DFT results

orthorhombic strontium titanate [Pnma, #62], lattice parameters set to CaTiO3 values | vdW-DF2 | calculated band-gap energy: 1.97 eV [observed: unstrained SrTiO3 (cubic perovskite, Pm-3m): band gap 3.2 eV]
tetragonal CaFe2Si2 [I4/mmm, #139] | PBEsol+DMFT | calculated band-gap energy: 0.00 eV
hexagonal ZnTa3B8 [P6/mmm, #191], lattice parameters set to MgTa3B8 values | HISS+SOC | calculated band-gap energy: 0.00 eV
MgZn2As2 [P-3m1], on the lattice of MgZn2P2 | TM (remark: doubtful: the cell isn't fully relaxed) | calculated band-gap energy: 0.30 eV
Ga3As2Sb [Pmn21] | HSEsol | calculated band-gap energy: 0.62 eV
rhombohedral SrBi2Ga2O7 [R32, #155], lattice parameters set to SrBi2Al2O7 values | hybrid DFT (HSE06) | calculated band-gap energy: 4.32 eV
rhombohedral InGa2BAs4 [R3m, #160] | r2SCAN+D3(BJ)+SOC (remark: doubtful: so small a gap may close between the k-points) | calculated band-gap energy: 0.06 eV
tetragonal TiMo7 [P4/mmm, #123], -3% equibiaxial strain in (001) | HISS | calculated band-gap energy: 0.00 eV
tetragonal TiZr2Al [I4/mmm, #139] | HISS+SOC | calculated band-gap energy: 0.00 eV
monoclinic Li2SnI4 [C2/m, #12] | HISS+SOC | calculated band-gap energy: 2.84 eV
orthorhombic Ag2CdHfSe2Te2 [Fmm2, #42] | hybrid DFT (HSE06) | calculated band-gap energy: 1.43 eV
IrNi5 [Cmmm], -2.25% biaxial strain in the (010) plane, other dimensions held | hybrid DFT (HSE06) (remark: doubtful: the cell isn't fully relaxed) | calculated band-gap energy: 0.00 eV
trigonal Ta4W2Mo3 [P-3m1, #164] | DFT-PBEsol | calculated band-gap energy: 0.00 eV
trigonal CaAg2Te2 [P-3m1, #164] | r2SCANh | calculated band-gap energy: 1.97 eV
Ti2CuGe [P4/mmm], -1% biaxial strain in the (001) plane | HSEsol | calculated band-gap energy: 0.00 eV
chalcopyrite silver gallium sulfide, +3% equibiaxial strain in (110) | rMGGAC | calculated band-gap energy: 2.12 eV [observed: unstrained AgGaS2 (I-42d): band gap 2.64 eV (300 K, direct, absorption)]
cubic NbRh3 [Pm-3m, #221], -1% equibiaxial strain in (111) | MS0 | calculated band-gap energy: 0.00 eV
orthorhombic boron monosulfide [Fmm2, #42] | HSE06+D3(BJ) | calculated band-gap energy: 2.95 eV [observed: BS (rhombohedral (r-BS), R-3m): optical gap 3.1 eV (powder, absorption onset at 400 nm, p-type, UV-vis absorption)]
tetragonal calcium ferrate(VI) [I-4, #82], lattice parameters set to CaRuO4 values | r2SCAN+rVV10 | calculated band-gap energy: 1.39 eV
orthorhombic BiInSb2S6 [Imm2, #44] | DFT-PBEsol | calculated band-gap energy: 0.00 eV
tetragonal Ti4NbCo [P4/mmm, #123], [001], [100] shear strain component = +6.75% | HSEsol | calculated band-gap energy: 0.00 eV
TaMo8 [I4/mmm], at 4.5 GPa | WC | calculated band-gap energy: 0.00 eV
wurtz-stannite ZnAg2SiS4 | B3LYP | calculated band-gap energy: 2.87 eV [observed: ZnAg2SiS4 (monoclinic, Pc): band gap 3.28 eV (direct)]
Ag2TeI4 [I4/m], +0.8% biaxial strain in the (100) plane | SOGGA11-X | calculated band-gap energy: 4.05 eV
tetragonal Pt2SSe [P-4m2, #115], under uniaxial strain of -1% in the [110] direction | hybrid DFT (HSE06) (remark: doubtful: the k-points may have missed a band edge, or a crossing of bands) | calculated band-gap energy: 1.43 eV
Pb2Zn3Se4Te [R3m] | r2SCANh | calculated band-gap energy: 0.75 eV
rhombohedral In4AlAsBi4 [R3m, #160] | DFT-PBEsol | calculated band-gap energy: 0.00 eV
EuAg2Si2 [I4/mmm] | DFT-PBEsol | calculated band-gap energy: 0.00 eV
cubic Ni4Mg3In5 [P-43m, #215], lattice parameters set to Pt4Mg3In5 values | PBEsol+DMFT | calculated band-gap energy: 0.00 eV
NbMoSi4 [P4/mmm] | DFT (r2SCAN) | calculated band-gap energy: 0.00 eV
orthorhombic Ge2Si5C [Pmm2, #25] | hybrid DFT (HSE06) (remark: doubtful) | calculated band-gap energy: 0.31 eV
rhombohedral In8PAs5Sb2 [R3m, #160] | DFT (r2SCAN) | calculated band-gap energy: 0.00 eV